With HSEsol, we obtain for zinc-blende ZnS a calculated lowest direct bandgap of 3.326 eV. In the lab, ZnS (F-43m) shows a band gap of 3.6 eV (β, 0 K).
With PBE0, we obtain for rock-salt lithium chloride (biaxial ε∥ = -1%, (110) plane) a calculated lowest direct bandgap of 8.745 eV. Experimentally, unstrained LiCl (NaCl structure, Fm-3m) has a band gap of 9.5 eV (approximate value).
With PBEsol0, we obtain for In6SbAs2P3 in P31m (-2% biaxial strain in the (0001) plane) a calculated lowest direct bandgap of 1.041 eV.
With PBEsol0, we obtain for ferroelectric lithium tantalate ((0001)-plane biaxial strain: +2.4%, cell clamped out of plane) a calculated lowest direct bandgap of 5.923 eV. Measurements on unstrained LiTaO3 (R3c) find a smallest direct gap of 4.9 eV (298 K).